PBE run on fluorite-type PtGa2 (Fm-3m), on the lattice of AuGa2 finished: incompressibility = 61 GPa